Calculated properties

With r2SCAN-D4//ωB97X-D3(BJ), we obtain for dissociative electron attachment to gas-phase Re(OH)₃ forming OH⁻ and Re(OH)₂ (remark: not checked against measurements; includes a large, rough spin-orbit shift; a ground state's spin is unsure) a reaction threshold energy from thermochemistry at 0 K of 2.75 eV. Calculations on the gas-phase dissociative electron attachment e⁻ + MoO2(NMe2)2 → MoO2(NMe2) + NMe2⁻ with r2SCAN-D4//ωB97X-D3(BJ) (remark: not checked against measurements) yield a reaction threshold energy from thermochemistry at 0 K of 2.87 eV. With ωB97M-V//ωB97X-D3(BJ), we obtain for the gas-phase dissociative ionization e⁻ + V(NMe2) → V + NMe2⁺ + 2 e⁻ (remark: not checked against measurements; a ground state's spin is unsure; the ion is taken intact, though it has a lower isomer) a reaction threshold energy from thermochemistry at 0 K of 11.60 eV. Calculations on the C₂F₅⁻ + F dissociation channel of electron attachment to an isolated C₂F₆ molecule (parent molecule: hexafluoroethane) with ωB97M-V//ωB97X-D3(BJ) (remark: not checked against measurements) yield a reaction threshold energy from thermochemistry at 0 K of 3.44 eV. With PBE0-D3(BJ)//ωB97X-D3(BJ), we obtain for electron ionization of gaseous ZnH(OH) with neutral loss of ZnH to leave OH⁺ and 2 free electrons (remark: not checked against measurements) a reaction threshold energy from thermochemistry at 0 K of 17.14 eV. Calculations on the gas-phase dissociative electron attachment e⁻ + SiMe2Cl → SiMe2 + Cl⁻ with B2GP-PLYP-D3(BJ)//ωB97X-D3(BJ) (remark: not checked against measurements) yield a reaction threshold energy from thermochemistry at 0 K of 0.31 eV. Calculations on the gas-phase ion-pair formation e⁻ + chd → C6H7⁺ (SMILES [CH]1C=CC=CC1) + H⁻ + e⁻ (parent molecule: 1,3-cyclohexadiene) with B2GP-PLYP-D3(BJ)//ωB97X-D3(BJ) (remark: not checked against measurements) yield a reaction threshold energy from thermochemistry at 0 K of 9.21 eV. Calculations on the gas-phase dissociative ionization e⁻ + InH3(NCMe) → InH2(NCMe) + H⁺ + 2 e⁻ (NCMe: acetonitrile) with PBE0-D3(BJ)//ωB97X-D3(BJ) (remark: not checked against measurements) yield a reaction threshold energy from thermochemistry at 0 K of 16.64 eV.